DFT results

An Ag substitutional on vanadium in A15 V₃Sn in Pm3̄n, no. 223 (1 in every 24 substituted) was studied in AM05, where its density of states N(E) averaged over approximately EF ± 0.4 eV equals 1.146 states/eV per atom.
Within DFT (PBEsol), a neutral vacancy on the Ir sublattice in intermetallic SrIr₂In₉ in P6/mmm, no. 191 (36 atoms per supercell) is found to have a density of states N(E) averaged over approximately EF ± 0.4 eV of 0.354 states/eV per atom.
A neutral vacancy on the Sb sublattice in nickel antimonide Ni₃Sb in I4/mmm, no. 139 (32 atoms per supercell) was studied in DFT (PBEsol), where its density of states N(E) averaged over approximately EF ± 0.4 eV equals 1.171 states/eV per atom.
An As substitutional on Sn (next to 2 Ge, 1 Si and 1 Sn) in ordered Sn₀.₃₇₅Ge₀.₃₇₅Si₀.₂₅ in Pm, no. 6 (1 in every 12 substituted) was studied in hybrid DFT (HSE06), where its density of states N(E) averaged over approximately EF ± 0.4 eV equals 0.154 states/eV per atom.
CdO in Fm-3m was studied in PBEsol+D3(BJ) (remark: doubtful: the average over energy may be far from the value at the Fermi level itself, and can even change the other way), where its density of states N(E) averaged over approximately EF ± 0.4 eV equals 0.283 states/eV per atom.
Within r2SCAN+D3(BJ), a neutral vacancy on the W sublattice in NbWS₃Se in Pm, no. 6 (36 atoms per supercell) is found to have a density of states N(E) averaged over approximately EF ± 0.4 eV of 0.477 states/eV per atom.
Within MS-PBEl, InTe-II is found to have a density of states N(E) averaged over approximately EF ± 0.4 eV of 0.436 states/eV per atom.
intermetallic MoIr₆Rh in P6̄m2, no. 187 was studied in hybrid DFT (HSE06), where its density of states N(E) averaged over approximately EF ± 0.4 eV equals 0.785 states/eV per atom.